| crystal | symmetry | case | method | near-Fermi-level density of states (DOS, window half-width ≈ 0.2 eV) [states/eV per atom] |
|---|---|---|---|---|
| Pt$_{2}$NiAl$_{3}$ | R3m, rhombohedral | - | mBEEF | 0.462 |
| Cu$_{7}$In | Fm-3m, cubic | same cell size and shape as Pt$_{7}$In | LDA (VWN) | 0.262 |